{"compound": "diamond cubic Si", "system": "pair made of an In substitutional and a Fe interstitial defect (In_Si–Fe_i), charge 0, spin 3/2, about C2v symmetry, nucleus: Si with 4 Si at 2.35 to 2.39 Å and 1 Fe at 2.81 Å, 2.81 Å from the atom with the most spin", "method": "HSE06 hybrid DFT", "remark": "the isotropic part lacks core polarization", "²⁹Si Fermi contact term [MHz]": -4.17, "anisotropic HF interaction constant b for ²⁹Si (defined by A∥ = a + 2b) [MHz]": 0.81}